HSE gives Al replacing Mo (Al_Mo) (site 2 of 3) in VMo3Se3Te5 (space group P3m1) (1 in 9) a net spin moment of the cell of 4.615 μB and a largest spin moment on one atom of 1.596 μB.